With HSE06, we obtain for minrecordite (CaZnC₂O₆) a calculated direct band gap of 7.14 eV.